1. rock-salt LiH: DFT-PBEsol formation energy -0.5 eV per atom [measured: formation enthalpy = -21.6 kcal/mol (298 K, calorimetry)]
2. Ta5As4 (I4/m), constrained to the Mo5As4 lattice: AM05 density of states within about 0.2 eV of the Fermi level 0.281 states/eV per atom
3. InCrV2O8 (C2/m), -3% biaxial strain in the (001) plane: DFT-PBEsol net magnetic moment 0.2 μB per atom
4. 4H-GeC (P63mc), +1% biaxial strain in the (0001) plane: GW (G0W0@PBE) calculated smallest direct gap 3.785 eV
5. ordered Mg0.5Cd0.5S (R-3m), (0001)-plane biaxial strain: -0.75%: DFT (LDA) volume 18 Å³ per atom
6. AgMo (Cmmm): DFT-PBEsol formation energy 0.5 eV per atom
7. ordered In0.5Ga0.5S, freestanding sheet, uniaxial strain εxx = +1%, x ∥ shortest lattice vector: DFT-PBE ionization potential 6.3 eV
8. fluorite-type Ga2Pt, (001)-plane biaxial strain: -0.8%: SevenNet-0 (machine-learned potential) lowest optical phonon at the zone centre (negative if imaginary) 131.3 cm⁻¹